Task: estimate the DFT-r2SCAN result for La3YSc2Se3S3 (space group Cm) (remark: without LO-TO splitting).
Answer: highest optical phonon frequency at Γ 303 cm⁻¹

Q: What does DFT-PBEsol give for SnGe2N4 (space group Imma) (+0.5% biaxial strain in the (010) plane) (remark: without LO-TO splitting)?
A: The highest optical phonon frequency at Γ is 764 cm⁻¹.

Q: What does PET-OMat-S (machine-learned potential) give for CaRu2Zn2B (space group P4/mmm) (remark: without LO-TO splitting)?
A: The highest optical phonon frequency at Γ is 510 cm⁻¹.

Q: What does DFT-r2SCAN give for Mg2SeTe (space group R-3m) (+0.5% uniaxial strain along [1-100]) (remark: without LO-TO splitting)?
A: The highest optical phonon frequency at Γ is 307 cm⁻¹.

Q: What does DFT-r2SCAN give for YZn$_{3}$Cu$_{2}$ (space group Cmmm) (remark: without LO-TO splitting)?
A: The highest optical phonon frequency at Γ is 252 cm⁻¹.

Q: What does DFT-r2SCAN give for Cu2ZnSnSeTe3 (space group Cm) (remark: without LO-TO splitting)?
A: The highest optical phonon frequency at Γ is 203 cm⁻¹.

Q: What does DFT-PBEsol give for ScTiNi$_{4}$Al$_{2}$ (space group P4/mmm) (remark: without LO-TO splitting)?
A: The highest optical phonon frequency at Γ is 355 cm⁻¹.

Q: What does DFT-PBEsol give for CaHf$_{2}$Pt$_{3}$ (space group P4/mmm) (remark: without LO-TO splitting)?
A: The highest optical phonon frequency at Γ is 191 cm⁻¹.

Q: What does DFT-PBEsol give for GaAl$_{3}$As$_{3}$Sb (space group Cm) (-0.5% biaxial strain in the (100) plane) (remark: without LO-TO splitting)?
A: The highest optical phonon frequency at Γ is 357 cm⁻¹.

Q: What does DFT-r2SCAN give for Zn$_{4}$InGaO$_{7}$ (space group P6$_{3}$/mmc) (-2.4% biaxial strain in the (11-20) plane) (remark: without LO-TO splitting)?
A: The highest optical phonon frequency at Γ is 666 cm⁻¹.

Q: What does r2SCAN+D4 give for Al3BN4 (space group P-43m) (+1% biaxial strain in the (110) plane) (remark: without LO-TO splitting)?
A: The highest optical phonon frequency at Γ is 783 cm⁻¹.

Q: What does DFT-PBEsol give for Ta$_{2}$CrMn$_{2}$Fe (space group C2/m) (remark: without LO-TO splitting)?
A: The highest optical phonon frequency at Γ is 364 cm⁻¹.